Calculated properties

Within DFT-PBEsol, monoclinic Pb5ZnSe6 (space group C2/m, monoclinic) (remark: doubtful) is found to have a directionally averaged hole effective mass (harmonic mean) of 0.234 mₑ.